interface-adjacent O vacancy for o-HfO2(100) on a-SiO2, 5.0 Å into the amorphous SiO2 from interface 1, total charge 0, reaction: Si-Si + H2O → Si-OH + H-Si / r2SCAN (remark: one path at one site in one model; may include a change elsewhere in the stack; the products have a lower arrangement; not checked against measurements) / reverse activation energy: 2.54 eV